O vacancy with added N near the interface of nitrided SiO2 on the polar faces of 4H-SiC, Si-face (0001) 4H-SiC/nitrided a-SiO2 interface 1, 0.9 Å on the SiO2 side by DFT (r2SCAN) (remark: one site in one model; not checked against measurements) => energy released on binding a free N atom, with the defect in charge state 0 both before and after 5.21 eV, Eb(N) (free-atom reference, EF = EV of 4H-SiC, positive if bound) 5.21 eV, binding energy relative to an isolated N atom with the Fermi level at midgap of 4H-SiC (positive = bound) 5.56 eV, nitrogen binding energy referenced to the isolated atom in the n-type limit (Fermi energy at the CBM of 4H-SiC, positive if favorable) 6.86 eV
near-interfacial V_O defect with one N atom added, a-Al2O3 on a-InGaZnO4, z = 1.2 Å into amorphous Al2O3, with z = 0 at interface 1 by DFT (r2SCAN) (remark: one site in one model; includes a wider rearrangement of the stack; a lower state of another sort isn't counted; a lower structure may be missing; the passivant doesn't stay bonded at the defect; an unsure charge correction; not checked against measurements) => energy gain on capture of a free N atom (positive if bound), Fermi level at the a-InGaZnO4 valence band maximum 2.67 eV